Relaxed structures from a DFT study of these cases:
- Si on Ga's site with added H near the interface of Si3N4 on the polar faces of GaN
- Si on Ga's site near the interface of Si3N4 on the polar faces of GaN

They can include metastable forms and reference structures, such as a clean host or a free molecule. Learned potentials proposed many of the starting structures, and made any amorphous part.

A periodic cell (Ga74H22N146Si51, charge +1, net moment 1 μB), relaxed in r2SCAN:
293
Lattice="11.4786 0 0 -0.4415 11.4701 0 -0.2932 -0.2245 23.9293" pbc="T T T"
H 7.247 10.283 0.031
N 10.159 1.232 0.448
N 0.033 6.626 0.542
N 9.183 4.405 0.694
N 6.992 1.966 0.805
N 3.837 2.713 0.841
N 0.761 3.567 0.84
N 6.132 4.981 0.77
N 2.166 8.856 0.84
N 10.538 9.637 0.776
N 4.302 11.091 0.781
N 1.684 0.431 0.857
N 3.055 5.777 0.879
N 8.298 7.352 0.924
N 5.27 8.078 0.901
N 7.417 10.399 1.021
Ga 8.739 2.497 1.243
Ga 10.13 7.836 1.31
Ga 9.231 10.973 1.309
Ga 6.527 0.272 1.439
Ga 0.4 1.681 1.356
Ga 5.689 3.172 1.405
Ga 10.951 4.875 1.416
Ga 4.753 6.261 1.411
Ga 1.779 7.028 1.362
Ga 0.837 10.181 1.385
Ga 3.374 0.901 1.452
Ga 2.582 4.082 1.462
Ga 7.845 5.56 1.463
Ga 3.921 9.339 1.484
Ga 7.003 8.61 1.569
N 0.354 1.743 3.34
N 8.797 2.5 3.27
N 10.966 4.837 3.348
N 10.104 7.844 3.28
N 9.222 10.93 3.304
N 6.532 0.194 3.398
N 3.47 0.945 3.409
N 5.653 3.262 3.371
N 2.568 4.001 3.409
N 7.879 5.558 3.397
N 4.812 6.317 3.388
N 1.681 7.087 3.363
N 3.918 9.362 3.406
N 0.803 10.117 3.374
N 7.016 8.603 3.483
Ga 10.518 9.626 3.949
Ga 1.677 0.449 3.98
Ga 10.092 1.233 3.986
Ga 7.01 1.995 3.951
Ga 3.899 2.733 4.025
Ga 0.803 3.51 3.993
Ga 9.209 4.259 3.975
Ga 6.1 5.031 4.017
Ga 3.02 5.804 3.975
Ga -0.069 6.611 3.994
Ga 8.376 7.337 4.012
Ga 2.132 8.863 4.003
Ga 7.452 10.431 4.001
Ga 4.344 11.158 4.05
Ga 5.232 8.079 4.054
N 7.005 1.988 5.926
N 9.211 4.263 5.929
N 2.998 5.815 5.947
N 2.164 8.881 5.944
N 1.665 0.437 5.962
N 10.097 1.196 5.955
N 3.896 2.745 5.978
N 0.797 3.527 5.953
N 6.127 5.052 5.961
N -0.183 6.664 5.984
N 8.502 7.386 6.005
N 5.26 8.088 5.991
N 10.467 9.509 5.956
N 7.449 10.416 5.955
N 4.342 11.162 5.995
Ga 6.553 0.215 6.598
Ga 3.438 0.96 6.62
Ga 0.375 1.732 6.626
Ga 8.76 2.475 6.584
Ga 5.674 3.247 6.589
Ga 2.572 4.025 6.603
Ga 10.957 4.784 6.593
Ga 7.902 5.548 6.566
Ga 4.777 6.302 6.6
Ga 1.707 7.11 6.595
Si 10.126 7.878 6.598
Ga 7.026 8.636 6.581
Ga 3.92 9.373 6.608
Ga 0.816 10.123 6.622
Ga 9.199 10.897 6.614
H 0.367 8.394 7.446
N 10.08 7.884 8.396
N 8.758 2.49 8.533
N 5.666 3.235 8.537
N 10.987 4.788 8.534
N 7.876 5.558 8.492
N 4.787 6.286 8.543
N 1.724 7.077 8.544
N 6.993 8.627 8.514
N 3.892 9.355 8.545
N 6.546 0.193 8.557
N 3.443 0.965 8.573
N 0.385 1.731 8.595
N 2.575 4.014 8.557
N 0.818 10.16 8.607
N 9.212 10.902 8.565
Ga 9.2 4.291 9.13
Ga -0.053 6.585 9.125
Ga 8.306 7.342 9.106
Ga 5.228 8.079 9.142
Ga 10.085 1.227 9.199
Ga 6.989 1.977 9.19
Ga 3.898 2.747 9.219
Ga 0.834 3.513 9.246
Ga 6.122 5.011 9.158
Ga 3.022 5.786 9.208
Ga 2.145 8.86 9.237
Ga 7.436 10.399 9.195
Ga 4.316 11.141 9.18
Ga 1.709 0.46 9.296
Ga 10.542 9.696 9.284
N 9.198 4.339 11.045
N -0.071 6.644 11.033
N 8.355 7.38 11.01
N 10.062 1.239 11.133
N 6.142 4.985 11.104
N 3.004 5.8 11.146
N 5.247 8.045 11.072
N 4.275 11.093 11.111
N 6.992 1.961 11.153
N 3.896 2.756 11.17
N 0.826 3.53 11.236
N 2.15 8.832 11.181
N 7.427 10.394 11.154
N 1.713 0.43 11.267
N 10.55 9.735 11.295
Ga 6.473 0.157 11.719
Ga 8.772 2.563 11.699
Ga 10.958 4.87 11.651
Ga 7.872 5.623 11.711
Ga 4.797 6.251 11.71
Ga 10.09 7.898 11.736
Ga 7 8.585 11.699
Ga 5.667 3.216 11.781
Ga 1.673 7.051 11.813
Ga 3.938 9.284 11.76
Ga 3.487 0.964 11.872
Ga 0.347 1.714 11.858
Ga 2.604 4.05 11.931
Ga 9.121 11.001 11.876
Ga 0.934 10.104 12.014
H 3.735 1.109 13.445
H 0.204 1.517 13.392
N 6.105 -0.005 13.548
N 8.95 2.949 13.545
N 10.797 5.202 13.577
N 8.088 5.777 13.621
N 5.017 6.098 13.6
N 9.999 7.822 13.625
N 6.987 8.277 13.583
N 1.401 7.124 13.73
N 4.061 8.68 13.739
N 2.954 4.273 13.799
N 9.033 -0.015 13.925
N 5.583 3.129 13.864
H -0.01 4.536 13.998
N 1.563 9.811 13.952
H 6.555 3.38 14.085
Si 9.153 4.571 14.078
Si 8.402 7.419 14.149
H 4.265 9.615 14.129
Si 5.499 7.606 14.194
Si -0.216 6.836 14.266
Si 4.56 4.645 14.359
H 0.45 2.657 14.452
Si 2.384 8.332 14.479
H 9.331 10.96 14.481
Si 5.61 1.325 14.585
Si 6.965 11.166 14.617
Si 8.843 1.711 14.709
N 0.552 3.402 15.146
N 7.267 1.366 15.278
Si 2.177 3.901 15.268
Si 0.894 10.595 15.25
N 1.523 0.802 15.502
N 9.207 4.327 15.743
N 10.67 10.64 15.674
N 3.371 2.733 15.847
N 4.661 0.454 15.902
N 10.102 1.833 15.905
N 5.697 7.644 15.903
N 8.471 7.853 15.853
N 6.594 10.166 15.925
N -0.385 6.785 16.012
N 4.713 4.826 16.087
Si 10.616 3.458 16.172
N 2.806 8.036 16.164
Si -0.1 0.8 16.282
Si 3.023 1.171 16.278
H 9.041 5.112 16.358
N 1.956 5.251 16.395
Si 7.041 8.581 16.444
Si 9.807 7.579 16.898
Si 4.377 7.92 16.899
N 1.289 10.02 16.89
Si 5.275 10.857 16.92
Si 4.542 3.334 16.983
H 6.431 2.058 17.071
Si 3.45 5.387 17.203
Si 0.504 5.747 17.153
Si -0.363 10.19 17.296
N 4.25 9.57 17.527
N 11.075 4.204 17.613
Si 2.512 9.162 17.601
N 5.699 2.354 17.723
H 6.811 6.037 17.84
N 2.596 1.344 17.927
N 10.303 8.909 17.94
N -0.142 0.309 18.002
N 9.398 6.427 18.087
N 4.066 6.692 18.101
N 6.857 0.112 18.173
N 3.498 3.995 18.198
N 7.088 8.759 18.155
H 2.052 0.602 18.34
N 0.607 6.742 18.588
H 8.744 2.132 18.655
Si 7.928 5.983 18.797
Si 2.673 2.723 18.936
Si 7.375 10.353 18.883
N 9.646 2.198 19.12
Si 10.064 3.879 19.053
Si 5.918 1.266 19.154
N 8.358 4.419 19.34
N 2.11 8.845 19.336
Si 10.364 0.677 19.417
Si 10.568 6.505 19.372
N 8.982 10.664 19.506
Si 10.113 9.289 19.645
Si 6.504 8.117 19.721
Si 4.279 6.27 19.826
Si 1.608 7.262 19.94
N 4.98 -0.073 19.956
N 1.299 3.019 19.966
N 3.813 2.295 20.125
N 10.931 4.97 20.078
N 5.43 4.895 20.173
N 2.567 5.853 20.272
N 7.501 6.853 20.251
N 9.902 7.763 20.32
N 4.896 7.917 20.274
N 6.643 9.746 20.321
N 6.402 2.466 20.374
Si 7.117 4.03 20.439
N 2.144 0.313 20.511
Si 1.129 4.647 20.611
N -0.026 9.882 20.6
Si 1.72 10.057 20.584
Si 3.778 0.734 20.797
Si 4.897 3.361 20.759
Si 4.783 9.727 20.806
N 10.989 0.931 21.137
Si 1.132 1.591 21.055
H -0.386 10.694 21.116
Si 8.696 7.367 21.472
H 0.166 8.227 21.522
N 0.708 7.363 21.564
N 3.139 9.869 21.68
Si 7.262 10.087 21.92
N 8.365 0.279 22.151
N 7.364 4.297 22.18
N 0.779 4.823 22.323
N 8.207 8.739 22.33
N 4.518 3.632 22.42
N 9.549 6.022 22.368
N 5.533 10.139 22.411
H 7.56 0.824 22.485
N 4.078 0.934 22.476
Si 9.804 1.255 22.493
N 1.674 2.292 22.543
N 10.12 3.03 22.527
H 5.496 6.12 22.572
Si -0.159 6.231 22.641
Si 8.97 4.394 22.839
Si 5.788 4.721 22.943
Si 3.428 2.401 23.046
Si 0.381 3.348 23.043
Si 4.052 10.821 22.956
H 1.925 8.63 23.746
H 10.179 9.41 23.683
H 7.933 7.283 23.842
H 5.027 7.91 23.81

A periodic cell (Ga74H22N146Si51), relaxed in r2SCAN:
293
Lattice="11.4786 0 0 -0.4415 11.4701 0 -0.2932 -0.2245 23.9293" pbc="T T T"
H 7.256 10.317 0.016
N 10.159 1.22 0.445
N 0.031 6.614 0.526
N 9.179 4.389 0.675
N 1.681 0.416 0.847
N 6.99 1.953 0.796
N 3.835 2.699 0.836
N 0.761 3.551 0.828
N 6.124 4.966 0.756
N 2.16 8.85 0.825
N 10.537 9.629 0.763
N 4.299 11.081 0.779
N 3.054 5.76 0.85
N 8.287 7.34 0.901
N 5.252 8.069 0.88
N 7.419 10.399 1.008
Ga 8.737 2.481 1.247
Ga 1.785 7.018 1.341
Ga 10.124 7.827 1.29
Ga 9.234 10.96 1.318
Ga 6.524 0.262 1.446
Ga 0.4 1.666 1.359
Ga 5.687 3.158 1.402
Ga 10.946 4.856 1.399
Ga 7.838 5.542 1.44
Ga 4.747 6.249 1.402
Ga 0.832 10.168 1.39
Ga 3.368 0.888 1.456
Ga 2.58 4.072 1.456
Ga 6.987 8.608 1.532
Ga 3.91 9.329 1.488
N 10.098 7.822 3.247
N 0.352 1.721 3.339
N 8.798 2.477 3.268
N 10.964 4.808 3.319
N 1.697 7.08 3.329
N 9.226 10.906 3.306
N 6.531 0.178 3.4
N 3.463 0.927 3.41
N 5.648 3.241 3.363
N 2.565 3.987 3.398
N 7.869 5.524 3.359
N 4.809 6.303 3.373
N 6.993 8.6 3.439
N 3.903 9.35 3.409
N 0.795 10.099 3.372
Ga -0.053 6.585 3.941
Ga 8.344 7.315 3.942
Ga 1.67 0.426 3.998
Ga 10.093 1.208 3.999
Ga 7.009 1.979 3.957
Ga 3.894 2.717 4.025
Ga 0.8 3.491 3.993
Ga 9.208 4.245 3.969
Ga 6.094 5.013 4.008
Ga 3.019 5.791 3.97
Ga 5.225 8.068 4.047
Ga 2.117 8.849 4.02
Ga 10.517 9.592 3.967
Ga 7.455 10.411 4.003
Ga 4.341 11.142 4.058
N 7.007 1.969 5.925
N 0.797 3.503 5.946
N 9.214 4.248 5.917
N 6.114 5.029 5.946
N 2.996 5.8 5.935
N -0.137 6.628 5.882
N 8.432 7.346 5.879
N 1.657 0.404 5.974
N 10.102 1.158 5.964
N 3.891 2.724 5.973
N 5.245 8.08 5.981
N 2.125 8.867 5.971
N 10.479 9.422 5.974
N 7.467 10.397 5.956
N 4.345 11.143 5.999
Si 10.069 7.73 6.49
Ga 6.566 0.191 6.606
Ga 3.435 0.94 6.622
Ga 0.377 1.714 6.638
Ga 8.767 2.458 6.583
Ga 5.672 3.231 6.587
Ga 2.568 4.011 6.6
Ga 10.962 4.783 6.594
Ga 7.894 5.534 6.56
Ga 4.774 6.288 6.595
Ga 1.691 7.087 6.582
Ga 7.026 8.613 6.566
Ga 3.899 9.356 6.618
Ga 9.229 10.84 6.647
Ga 0.775 10.092 6.664
N 9.989 7.395 8.106
N 8.754 2.496 8.526
N 5.661 3.22 8.532
N 11.013 4.724 8.533
N 7.825 5.518 8.482
N 4.775 6.288 8.535
N 1.698 7.093 8.516
N 7.016 8.623 8.502
N 6.566 0.178 8.564
N 3.463 0.964 8.572
N 0.404 1.713 8.606
N 2.583 4.018 8.553
N 3.887 9.35 8.553
N 0.809 10.162 8.63
N 9.242 10.928 8.597
Ga 9.2 4.306 9.108
Ga -0.086 6.577 9.078
Ga 8.352 7.316 9.063
Ga 5.246 8.079 9.132
Ga 10.085 1.261 9.209
Ga 6.995 1.974 9.187
Ga 3.903 2.752 9.213
Ga 0.845 3.499 9.249
Ga 6.104 5.001 9.153
Ga 2.999 5.808 9.192
Ga 2.121 8.86 9.245
Ga 7.477 10.389 9.211
Ga 4.333 11.134 9.177
Ga 1.742 0.46 9.304
Ga 10.6 9.906 9.548
H 10.154 8.482 9.811
N 9.199 4.368 11.033
N -0.066 6.672 11.011
N 8.358 7.393 10.993
N 10.065 1.294 11.143
N 6.144 5.004 11.1
N 3.003 5.831 11.135
N 5.257 8.065 11.066
N 4.296 11.109 11.113
N 6.998 1.977 11.152
N 3.911 2.79 11.167
N 0.833 3.556 11.24
N 2.14 8.875 11.199
N 7.47 10.417 11.176
N 1.764 0.482 11.287
Ga 10.96 4.91 11.628
N 10.614 9.946 11.614
Ga 6.498 0.164 11.714
Ga 8.774 2.604 11.693
Ga 7.881 5.656 11.695
Ga 4.8 6.269 11.697
Ga 10.116 8.014 11.683
Ga 7.021 8.6 11.686
Ga 3.942 9.294 11.748
Ga 5.683 3.244 11.775
Ga 1.662 7.083 11.798
Ga 3.532 1.004 11.856
Ga 0.361 1.741 11.859
Ga 2.605 4.08 11.918
Ga 9.128 11.092 11.995
Ga 0.981 10.183 12.123
H 0.209 1.538 13.394
N 6.11 -0.003 13.543
H 3.865 1.17 13.456
N 8.937 2.967 13.551
N 10.799 5.213 13.567
N 8.082 5.787 13.617
N 5.013 6.111 13.594
N 10 7.822 13.603
N 6.992 8.287 13.577
N 1.403 7.151 13.727
N 4.074 8.683 13.74
N 2.955 4.28 13.794
N 5.583 3.154 13.853
N 9.017 0.028 13.973
H -0.008 4.545 13.977
N 1.631 9.842 14.005
H 6.553 3.395 14.089
Si 9.154 4.59 14.068
Si 8.413 7.43 14.129
H 4.277 9.621 14.122
Si -0.219 6.852 14.246
Si 5.509 7.615 14.184
Si 4.562 4.657 14.347
H 0.444 2.666 14.441
Si 5.557 1.331 14.546
Si 2.404 8.337 14.484
H 9.318 10.996 14.514
Si 6.948 11.199 14.635
Si 8.811 1.745 14.728
N 0.552 3.404 15.143
N 7.225 1.395 15.282
Si 2.177 3.905 15.258
Si 0.906 10.602 15.277
N 1.513 0.812 15.513
N 9.21 4.343 15.736
N 10.674 10.642 15.684
N 3.37 2.733 15.84
N 8.476 7.866 15.843
N 4.644 0.445 15.899
N 10.088 1.846 15.917
N 5.701 7.648 15.898
N 6.587 10.176 15.927
N -0.382 6.794 16.003
N 4.713 4.828 16.081
Si 10.616 3.468 16.163
N 2.811 8.034 16.173
Si -0.112 0.807 16.282
Si 3.018 1.173 16.279
H 9.05 5.129 16.352
N 1.957 5.252 16.392
Si 7.044 8.588 16.432
Si 9.808 7.585 16.886
Si 4.384 7.92 16.898
N 1.292 10.03 16.915
Si 5.265 10.859 16.915
H 6.412 2.043 17.05
Si 4.541 3.335 16.973
Si 0.503 5.754 17.141
Si 3.451 5.387 17.197
Si -0.364 10.197 17.306
N 4.253 9.568 17.535
N 11.075 4.209 17.607
Si 2.516 9.158 17.605
N 5.693 2.349 17.714
H 6.811 6.037 17.827
N 2.595 1.345 17.927
N 10.303 8.911 17.94
N -0.149 0.316 18.006
N 9.398 6.432 18.078
N 4.072 6.688 18.099
N 7.09 8.759 18.148
N 6.856 0.112 18.171
N 3.499 3.994 18.192
H 2.046 0.604 18.336
H 8.744 2.133 18.649
N 0.607 6.742 18.583
Si 7.928 5.984 18.782
Si 2.672 2.724 18.931
Si 7.372 10.351 18.877
Si 10.063 3.879 19.043
Si 5.917 1.265 19.145
N 9.64 2.199 19.125
N 8.355 4.419 19.327
N 2.114 8.836 19.339
Si 10.358 0.678 19.419
Si 10.568 6.504 19.362
N 8.978 10.662 19.506
Si 10.11 9.286 19.643
Si 6.503 8.115 19.712
Si 4.279 6.266 19.82
Si 1.607 7.255 19.937
N 4.979 -0.076 19.95
N 1.295 3.014 19.958
N 3.807 2.292 20.123
N 10.928 4.97 20.07
N 5.428 4.891 20.167
N 7.498 6.849 20.239
N 2.566 5.847 20.267
N 9.901 7.759 20.315
N 4.897 7.912 20.272
N 6.639 9.743 20.314
N 6.4 2.464 20.363
Si 7.114 4.03 20.427
N 2.144 0.305 20.505
Si 1.124 4.64 20.603
N -0.027 9.875 20.599
Si 1.72 10.05 20.583
Si 3.776 0.73 20.792
Si 4.895 3.356 20.752
Si 4.781 9.724 20.801
Si 1.131 1.584 21.047
N 10.989 0.923 21.134
H -0.385 10.692 21.112
Si 8.693 7.358 21.462
H 0.165 8.218 21.519
N 0.706 7.354 21.559
N 3.138 9.862 21.679
Si 7.26 10.079 21.913
N 8.364 0.27 22.147
N 7.362 4.29 22.168
N 0.774 4.812 22.314
N 8.204 8.73 22.317
N 4.515 3.623 22.411
N 9.545 6.011 22.355
N 5.531 10.134 22.405
H 7.563 0.81 22.497
N 4.079 0.925 22.47
Si 9.804 1.244 22.495
N 1.675 2.283 22.533
N 10.12 3.019 22.516
H 5.494 6.11 22.562
Si -0.163 6.22 22.634
Si 8.967 4.38 22.827
Si 5.784 4.71 22.935
Si 3.427 2.391 23.042
Si 0.381 3.335 23.034
Si 4.051 10.814 22.956
H 1.924 8.639 23.732
H 10.183 9.415 23.67
H 7.924 7.265 23.819
H 4.989 7.9 23.789

A periodic cell (Ga74H22N146Si51, charge +1, net moment 1 μB), relaxed in r2SCAN:
293
Lattice="11.4786 0 0 -0.4415 11.4701 0 -0.2932 -0.2245 23.9293" pbc="T T T"
H 7.25 10.316 0.022
N 10.157 1.223 0.448
N 0.03 6.617 0.535
N 9.179 4.392 0.683
N 6.99 1.958 0.803
N 3.834 2.703 0.837
N 0.76 3.554 0.833
N 6.124 4.971 0.76
N 2.16 8.852 0.829
N 10.535 9.631 0.769
N 4.299 11.084 0.782
N 1.681 0.42 0.855
N 3.053 5.765 0.862
N 8.288 7.343 0.911
N 5.254 8.072 0.884
N 7.417 10.401 1.014
Ga 8.737 2.485 1.241
Ga 1.782 7.021 1.342
Ga 10.124 7.828 1.29
Ga 9.231 10.965 1.31
Ga 6.521 0.266 1.442
Ga 0.398 1.67 1.353
Ga 5.684 3.162 1.398
Ga 10.946 4.86 1.401
Ga 7.837 5.543 1.441
Ga 4.748 6.253 1.397
Ga 0.833 10.171 1.384
Ga 3.37 0.892 1.451
Ga 2.579 4.073 1.453
Ga 6.987 8.611 1.535
Ga 3.911 9.333 1.484
N 0.35 1.726 3.337
N 8.796 2.483 3.27
N 10.963 4.814 3.329
N 1.692 7.083 3.339
N 10.097 7.829 3.262
N 9.223 10.911 3.309
N 6.529 0.183 3.4
N 3.464 0.932 3.408
N 5.647 3.245 3.364
N 2.566 3.99 3.4
N 7.868 5.529 3.369
N 4.808 6.307 3.374
N 6.995 8.602 3.449
N 3.903 9.354 3.408
N 0.796 10.104 3.376
Ga -0.054 6.588 3.941
Ga 8.342 7.319 3.94
Ga 10.518 9.606 3.947
Ga 1.672 0.435 3.985
Ga 10.091 1.217 3.992
Ga 7.008 1.983 3.95
Ga 3.894 2.72 4.02
Ga 0.803 3.492 3.982
Ga 9.207 4.246 3.965
Ga 6.089 5.015 3.999
Ga 3.019 5.793 3.963
Ga 5.222 8.071 4.042
Ga 2.12 8.853 4.014
Ga 7.45 10.417 3.997
Ga 4.34 11.148 4.052
N 7.007 1.976 5.925
N 0.806 3.502 5.942
N 9.213 4.255 5.925
N 6.105 5.032 5.944
N 2.994 5.804 5.936
N -0.152 6.644 5.909
N 8.448 7.355 5.903
N 1.66 0.416 5.965
N 10.101 1.171 5.961
N 3.892 2.729 5.973
N 5.245 8.083 5.981
N 2.129 8.87 5.966
N 10.483 9.447 5.997
N 7.461 10.403 5.953
N 4.343 11.149 5.997
Si 10.081 7.791 6.427
Ga 7.867 5.52 6.544
Ga 6.559 0.2 6.602
Ga 3.436 0.947 6.621
Ga 0.377 1.714 6.634
Ga 8.764 2.46 6.584
Ga 5.668 3.229 6.586
Ga 2.575 4.014 6.599
Ga 10.978 4.756 6.576
Ga 4.769 6.295 6.593
Ga 1.703 7.095 6.578
Ga 7.014 8.627 6.561
Ga 3.902 9.364 6.613
Ga 9.21 10.869 6.643
Ga 0.805 10.114 6.656
H 9.737 6.391 7.882
N 9.975 7.361 8.136
N 8.757 2.494 8.531
N 5.663 3.229 8.533
N 11.008 4.763 8.533
N 7.848 5.547 8.486
N 4.786 6.293 8.536
N 1.726 7.104 8.515
N 6.994 8.644 8.499
N 3.888 9.36 8.549
N 6.556 0.19 8.561
N 3.453 0.969 8.572
N 0.395 1.722 8.601
N 2.579 4.023 8.553
N 0.816 10.162 8.609
N 9.229 10.917 8.585
Ga 9.198 4.284 9.134
Ga 8.252 7.357 9.133
Ga 5.224 8.089 9.141
Ga 10.089 1.242 9.212
Ga 6.991 1.978 9.191
Ga 3.9 2.752 9.218
Ga 6.109 5.003 9.157
Ga 3.02 5.801 9.199
Ga 0.014 6.57 9.153
Ga 2.131 8.877 9.246
Ga 7.461 10.411 9.213
Ga 4.325 11.145 9.181
Ga 1.725 0.457 9.302
Ga 0.845 3.499 9.25
Ga 10.573 9.769 9.473
N 9.2 4.36 11.046
N -0.063 6.666 11.043
N 8.365 7.404 11.018
N 10.064 1.271 11.145
N 6.147 5.002 11.101
N 3.005 5.823 11.139
N 5.257 8.062 11.071
N 4.287 11.107 11.114
N 6.996 1.977 11.154
N 3.904 2.78 11.168
N 0.831 3.547 11.238
N 2.148 8.861 11.195
N 7.449 10.417 11.174
N 1.739 0.458 11.277
N 10.584 9.855 11.496
Ga 6.483 0.171 11.724
Ga 8.773 2.585 11.705
Ga 10.961 4.887 11.655
Ga 7.878 5.643 11.716
Ga 4.802 6.266 11.708
Ga 10.111 7.969 11.723
Ga 7.007 8.611 11.712
Ga 5.675 3.235 11.784
Ga 1.681 7.077 11.824
Ga 3.943 9.296 11.762
Ga 3.508 0.99 11.869
Ga 0.357 1.729 11.863
Ga 2.607 4.07 11.928
Ga 9.121 11.058 11.963
Ga 0.965 10.151 12.09
H 3.788 1.141 13.45
H 0.21 1.535 13.397
N 6.109 0.005 13.551
N 8.943 2.961 13.554
N 10.801 5.207 13.58
N 8.086 5.784 13.625
N 5.017 6.107 13.598
N 10.002 7.818 13.62
N 6.991 8.283 13.588
N 1.405 7.142 13.738
N 4.072 8.685 13.745
N 2.955 4.281 13.798
N 5.583 3.145 13.86
N 9.025 0.012 13.96
H -0.009 4.539 14
N 1.605 9.83 13.988
H 6.554 3.391 14.09
Si 9.154 4.582 14.082
Si 8.41 7.426 14.149
H 4.275 9.62 14.133
Si 5.504 7.612 14.197
Si -0.214 6.844 14.266
Si 4.561 4.653 14.357
H 0.45 2.661 14.453
Si 2.399 8.338 14.493
H 9.325 10.984 14.509
Si 5.587 1.334 14.577
Si 6.956 11.187 14.635
Si 8.827 1.733 14.729
N 0.554 3.405 15.148
N 7.246 1.386 15.289
Si 2.178 3.905 15.267
Si 0.902 10.601 15.271
N 1.518 0.809 15.511
N 9.21 4.335 15.747
N 10.673 10.641 15.683
N 3.373 2.734 15.843
N 4.653 0.451 15.904
N 10.097 1.841 15.916
N 5.7 7.646 15.906
N 8.475 7.861 15.854
N 6.589 10.172 15.93
N -0.383 6.789 16.014
N 4.714 4.829 16.087
Si 10.619 3.463 16.174
N 2.811 8.036 16.176
Si -0.105 0.804 16.288
Si 3.021 1.174 16.281
H 9.046 5.119 16.366
N 1.958 5.254 16.396
Si 7.044 8.586 16.444
Si 9.809 7.582 16.899
Si 4.383 7.921 16.907
N 1.292 10.026 16.908
Si 5.27 10.859 16.923
Si 4.542 3.336 16.982
H 6.425 2.054 17.067
Si 3.451 5.388 17.204
Si 0.505 5.75 17.153
Si -0.363 10.193 17.306
N 4.252 9.57 17.536
N 11.078 4.206 17.616
Si 2.515 9.161 17.61
N 5.696 2.352 17.722
H 6.812 6.036 17.835
N 2.595 1.346 17.928
N 10.305 8.909 17.945
N -0.145 0.312 18.008
N 9.399 6.428 18.086
N 4.071 6.69 18.105
N 6.857 0.112 18.176
N 3.498 3.994 18.198
N 7.089 8.759 18.155
H 2.049 0.603 18.339
N 0.608 6.741 18.59
H 8.74 2.132 18.661
Si 7.928 5.982 18.792
Si 2.673 2.723 18.935
Si 7.374 10.351 18.884
N 9.643 2.198 19.126
Si 10.064 3.878 19.053
Si 5.917 1.264 19.153
N 8.356 4.417 19.335
N 2.113 8.839 19.342
Si 10.36 0.676 19.421
Si 10.568 6.503 19.371
N 8.98 10.662 19.509
Si 10.112 9.286 19.649
Si 6.503 8.114 19.72
Si 4.279 6.266 19.828
Si 1.609 7.258 19.943
N 4.98 -0.077 19.956
N 1.297 3.015 19.964
N 3.81 2.291 20.125
N 10.93 4.969 20.078
N 5.429 4.891 20.173
N 7.499 6.849 20.247
N 2.567 5.848 20.273
N 9.901 7.76 20.321
N 4.896 7.913 20.277
N 6.641 9.743 20.321
N 6.401 2.463 20.372
Si 7.115 4.028 20.433
N 2.144 0.306 20.508
Si 1.128 4.642 20.609
N -0.026 9.876 20.606
Si 1.719 10.052 20.588
Si 3.777 0.73 20.795
Si 4.896 3.356 20.756
Si 4.782 9.723 20.806
N 10.989 0.925 21.137
Si 1.131 1.585 21.051
H -0.385 10.692 21.119
Si 8.693 7.361 21.469
H 0.166 8.221 21.524
N 0.707 7.357 21.565
N 3.138 9.863 21.684
Si 7.26 10.08 21.918
N 8.364 0.272 22.15
N 7.361 4.292 22.174
N 0.777 4.815 22.321
N 8.204 8.731 22.329
N 4.514 3.626 22.416
N 9.545 6.014 22.364
N 5.532 10.134 22.412
H 7.559 0.817 22.483
N 4.078 0.927 22.474
Si 9.803 1.247 22.491
N 1.673 2.284 22.539
N 10.119 3.021 22.522
H 5.493 6.115 22.567
Si -0.163 6.222 22.635
Si 8.967 4.384 22.83
Si 5.783 4.714 22.934
Si 3.426 2.393 23.042
Si 0.38 3.338 23.036
Si 4.05 10.816 22.956
H 1.923 8.637 23.735
H 10.178 9.412 23.676
H 7.927 7.269 23.829
H 4.995 7.906 23.793
